Ti3Te (Pm-3n, cubic) | r²SCAN | nearest-neighbour Ti–Ti distance 2.59 Å | nearest-neighbour bond length d(Ti–Te) 2.90 Å